Calculated properties

compound & symmetry & functional & remark & energy of mixing from AlP and AlAs in the F-43m structure [meV/atom] \\
\hline
Al2AsP & P-4m2 & WC & doubtful: it includes the strain energy of another functional's geometry & 6.579 \\
ordered AlAs$_{0.25}$P$_{0.75}$ & P-43m & DFT-r2SCAN & - & 5.419 \\
Al4As3P & P-43m & RPBE & doubtful: it includes the strain energy of another functional's geometry & 6.632 \\